* [Y(HSO4)(H2O)8]²⁺ dissolved in water, tricapped trigonal prismatic, singlet, ligand bound by 1 sulfuryl O, protonated at sulfuryl O; ligand, in any protonation state: sulfate: B3LYP-D4/C-PCM with no outer waters bond length from Y to the ligand's sulfuryl O 2.454 Å, shortest bond length from Y to water 2.401 Å, longest bond length from Y to water 2.527 Å